| compound | symmetry | system | functional | calculated band gap [eV] |
|---|---|---|---|---|
| Ta4NiIr7 | C2/m | (001) biaxial strain, ε = -2% | DFT (r2SCAN) | 0.00 |